Calculated properties

crystal	symmetry	case	method	remark	result
AlIn2As3	P-3m1	(10-10)-oriented surface, d_slab = 6.8 Å	DFT-PBEsol	-	near-Fermi-level density of states (DOS, window half-width ≈ 0.2 eV) 0.220 states/eV per atom
LaY4Ag	P4/mmm	(110) surface, 10.1 Å film	mBEEF	-	near-Fermi-level density of states (DOS, window half-width ≈ 0.2 eV) 1.352 states/eV per atom
Al5Cu	Pmmm	(110)-oriented surface, d_slab = 11.2 Å	mBEEF	doubtful	near-Fermi-level density of states (DOS, window half-width ≈ 0.2 eV) 0.387 states/eV per atom
Ag4Cu	P4/mmm	(110) surface, 8.0 Å film	DFT-PBEsol	doubtful	near-Fermi-level density of states (DOS, window half-width ≈ 0.2 eV) 0.288 states/eV per atom
Sr2Ir2CuSi3	Amm2	(010) surface, 6.3 Å film	DFT-HSE06	-	near-Fermi-level density of states (DOS, window half-width ≈ 0.2 eV) 0.442 states/eV per atom
InZn2Hf3	-	thin (101)-oriented layer, ~12 Å thick ({301} of the parent tetragonal lattice)	DFT-r2SCAN	-	near-Fermi-level density of states (DOS, window half-width ≈ 0.2 eV) 0.982 states/eV per atom
TiScN	Pnma	(100)-oriented surface, d_slab = 5.3 Å	r2SCAN+D3(BJ)	doubtful: the cells may differ in a second way, such as a distortion that only some of them made, so their differences needn't come from the stated change	near-Fermi-level density of states (DOS, window half-width ≈ 0.2 eV) 0.850 states/eV per atom
TaBa2O4	I4/mmm	(001)-oriented surface, d_slab = 6.6 Å	DFT-HSE06	-	near-Fermi-level density of states (DOS, window half-width ≈ 0.2 eV) 0.270 states/eV per atom
SrMgAgSn2	I-4m2	-	DFT-PBEsol	-	near-Fermi-level density of states (DOS, window half-width ≈ 0.2 eV) 0.222 states/eV per atom; modulus of rigidity (Hill average) 25.00 GPa; aggregate Young's modulus Y (VRH) 64.30 GPa; elastic tensor component C11 81.55 GPa; elastic tensor component C12 29.26 GPa; elastic tensor component C13 33.72 GPa
Ta2Ge	I4/mcm	-	DFT-r2SCAN	-	near-Fermi-level density of states (DOS, window half-width ≈ 0.2 eV) 0.559 states/eV per atom
GaAgLa6	I4/mmm	(100)-oriented surface, d_slab = 13.3 Å	DFT-r2SCAN	-	near-Fermi-level density of states (DOS, window half-width ≈ 0.2 eV) 1.002 states/eV per atom
Al2Zr6P	P-62m	(10-10)-oriented surface, d_slab = 13.0 Å	DFT (LDA)	-	near-Fermi-level density of states (DOS, window half-width ≈ 0.2 eV) 1.021 states/eV per atom
AlPd2Pt	I4/mcm	-	BLYP	-	near-Fermi-level density of states (DOS, window half-width ≈ 0.2 eV) 0.558 states/eV per atom
Sc4RhCu2Ga	R-3m	(10-10) surface, 5.3 Å film	DFT-r2SCAN	-	near-Fermi-level density of states (DOS, window half-width ≈ 0.2 eV) 0.741 states/eV per atom
PdIr4Nb5	P4/mmm	(101)-oriented surface, d_slab = 11.2 Å	SOGGA	-	near-Fermi-level density of states (DOS, window half-width ≈ 0.2 eV) 0.852 states/eV per atom
TcCs2Br4I2	I4/mmm	(100)-oriented surface, d_slab = 3.9 Å	DFT-r2SCAN	doubtful: the average over energy may be far from the value at the Fermi level itself, and can even change the other way	near-Fermi-level density of states (DOS, window half-width ≈ 0.2 eV) 1.830 states/eV per atom
AlW	P4/nmm	-	SOGGA	-	near-Fermi-level density of states (DOS, window half-width ≈ 0.2 eV) 0.475 states/eV per atom; mean magnitude of the group velocity on the Fermi surface 4.241 10⁵ m/s
L10 HgPt	-	(110)-oriented surface, d_slab = 12.6 Å	DFT-HSE06	doubtful	near-Fermi-level density of states (DOS, window half-width ≈ 0.2 eV) 0.252 states/eV per atom
CoSn2	I4/mcm	(101) surface, 8.2 Å film	vdW-DF-C09	-	near-Fermi-level density of states (DOS, window half-width ≈ 0.2 eV) 0.705 states/eV per atom
TaZrHfSe6	R3	-	r2SCAN+D3(BJ)	-	near-Fermi-level density of states (DOS, window half-width ≈ 0.2 eV) 0.404 states/eV per atom
FeCo5	P-3m1	-	DFT-PBEsol	-	near-Fermi-level density of states (DOS, window half-width ≈ 0.2 eV) 1.244 states/eV per atom; electron spin polarization in an energy window around E_F -76.77 %; max. atomic spin moment m_s 2.632 Bohr magnetons
ScRhCoIn	F-43m	(110) surface, 11.0 Å film	DFT-HSE06	doubtful	near-Fermi-level density of states (DOS, window half-width ≈ 0.2 eV) 0.404 states/eV per atom
Pd3Te2	Ibam	(010)-oriented surface, d_slab = 21.9 Å	DFT-r2SCAN	-	near-Fermi-level density of states (DOS, window half-width ≈ 0.2 eV) 0.591 states/eV per atom
Ag4Sr	I4/mmm	(100)-oriented surface, d_slab = 4.3 Å	DFT-r2SCAN	doubtful	near-Fermi-level density of states (DOS, window half-width ≈ 0.2 eV) 0.159 states/eV per atom